DFT results

We ran HISS on aluminum substituting for a threefold-coordinated silicon atom bonded to three nitrogen atoms close to the interface of SiO2 on Si3N4 (2.0 Å into the amorphous Si3N4 from interface 1) (remark: one site in one model; the glass itself may hold the carrier; the same calculation in HSE06 missed its lab check) and found that its trap energy E_T − E_V for the -1/-3 transition, with respect to the a-Si3N4 valence band is 4.86 eV.